GGA-PBEsol gives the neutral Sn vacancy in ordered BaAg₂Sn₀.₅Ge₁.₅ (P-4m2) (40-atom supercell) an average DOS within approximately ±0.4 eV of the Fermi level of 0.506 states/eV per atom.

GGA-PBEsol gives a Ta-for-Hf substitution (13-fold site) in Hf₃Pd₄Ge₂Si₂ (C2/m) (1/9 substitution) an average DOS within approximately ±0.4 eV of the Fermi level of 0.375 states/eV per atom.

r²SCAN+rVV10 predicts that the neutral Co vacancy in Ti₅Co (P6₃/mmc) (36-atom supercell) (remark: doubtful: the average over energy may be far from the value at the Fermi level itself, and can even change the other way) has an average DOS within approximately ±0.4 eV of the Fermi level of 1.168 states/eV per atom.

GGA-PBEsol predicts that the neutral Si vacancy (site 3 of 3) in carborundum (Imm2) (30-atom supercell) has an average DOS within approximately ±0.4 eV of the Fermi level of 0.133 states/eV per atom.

HSE predicts that PtBi₂Se (R-3m) has an average DOS within approximately ±0.4 eV of the Fermi level of 0.426 states/eV per atom.

r²SCAN gives the neutral Cu vacancy in Hf₂CuAs₄ (P-4m2) (28-atom supercell) an average DOS within approximately ±0.4 eV of the Fermi level of 0.221 states/eV per atom.

HSE gives a neutral Sn-on-Cu antisite (next to 8 Pd and 4 Sn) in Pd₄Cu₃Sn₂ (C2/m) (36-atom supercell) an average DOS within approximately ±0.4 eV of the Fermi level of 0.286 states/eV per atom.

GGA-PBEsol gives neutral interstitial N in Sc₃GeN₂ (P6₃/mmc) (36-atom supercell) an average DOS within approximately ±0.4 eV of the Fermi level of 0.218 states/eV per atom.

GGA-PBEsol predicts that Hf2TaNb3W2Si4 (Pm) has an average DOS within approximately ±0.4 eV of the Fermi level of 0.647 states/eV per atom, a GH of 109.1 GPa, a VRH-averaged elastic modulus E of 278.7 GPa, a max. Γ phonon freq. (computed cell) of 424.6 cm⁻¹, a mixing energy relative to HfTa₂WSi₂ and HfNb₂WSi₂ in the Fmm2 structure of -0.700 meV atom⁻¹ and a Poisson's ratio from the Hill-averaged bulk and shear moduli of 0.278.

HSE gives the neutral Se vacancy (site 1 of 5) in a sheet of Hf₂TaSSe₅ (27-atom supercell) (remark: doubtful) an average DOS within approximately ±0.4 eV of the Fermi level of 0.239 states/eV per atom.

HSE predicts that Fe substituting for Pt in Pt2CuAl2 (P4/mbm) (1 in 12) has an average DOS within approximately ±0.4 eV of the Fermi level of 0.203 states/eV per atom.

BEEF-vdW predicts that HfFeIr2Co2Ga2 (P-4m2) has an average DOS within approximately ±0.4 eV of the Fermi level of 0.494 states/eV per atom, a spin polarization ratio near the Fermi energy of -39.12 % and a maximum site-projected spin moment of 2.709 μB.

GGA-PBEsol predicts that a Ta-for-Ti substitution in Zr₃Ti₃GeSi₂ (P31m) (1/9 substitution) has an average DOS within approximately ±0.4 eV of the Fermi level of 0.686 states/eV per atom.

GGA-PBEsol gives the neutral C vacancy (next to 1 Hf, 3 Nb and 2 Ta) in HfTa₂Nb₂C₅ (C2/m) (30-atom supercell) an average DOS within approximately ±0.4 eV of the Fermi level of 0.333 states/eV per atom.

SOGGA gives a neutral Te-on-Mn antisite in Ag₂MnGeTe₄ (I-42m) (32-atom supercell) an average DOS within approximately ±0.4 eV of the Fermi level of 0.329 states/eV per atom, a spin polarization ratio near the Fermi energy of 4.18 %, a net μ_spin per cell of 12.86 μB and a maximum site-projected spin moment of 3.913 μB.

SG4 predicts that PtCuAl₄ (C2/m) has an average DOS within approximately ±0.4 eV of the Fermi level of 0.341 states/eV per atom.

WC predicts that a sheet of NbMoS4 (under +4% of biaxial strain in its plane) has an average DOS within approximately ±0.4 eV of the Fermi level of 0.510 states/eV per atom.

WC predicts that Ta substituting for Sr in Ba2SrGe6 (Immm) (1 in 4) has an average DOS within approximately ±0.4 eV of the Fermi level of 0.288 states/eV per atom.

GGA-PBEsol gives a Na-for-Ni substitution in L12 PtNi₃ (1/24 substitution) an average DOS within approximately ±0.4 eV of the Fermi level of 1.460 states/eV per atom, a spin polarization ratio near the Fermi energy of -50.49 %, a net μ_spin per cell of 18.15 μB and a maximum site-projected spin moment of 0.825 μB.

r²SCAN predicts that Y4FeGe8 (Pmm2) has an average DOS within approximately ±0.4 eV of the Fermi level of 0.411 states/eV per atom, a spin polarization ratio near the Fermi energy of -15.83 % and a maximum site-projected spin moment of 2.132 μB.

SCAN gives Co₂PdAl₃ (P4/mmm) an average DOS within approximately ±0.4 eV of the Fermi level of 0.370 states/eV per atom.

r²SCAN gives a neutral N-on-Zn antisite in V2ZnN (P63/mmc) (32-atom cell) an average DOS within approximately ±0.4 eV of the Fermi level of 0.623 states/eV per atom.

BEEF-vdW gives a Zr-for-Nb substitution (site 1 of 2) in CoNb₃S₆ (P6₃22) (1/12 substitution) (remark: doubtful: a missing or small moment may come from starting with too little spin, or none) an average DOS within approximately ±0.4 eV of the Fermi level of 0.501 states/eV per atom.

GGA-PBEsol predicts that Pd₂AuSn₄ (R-3m) has an average DOS within approximately ±0.4 eV of the Fermi level of 0.352 states/eV per atom.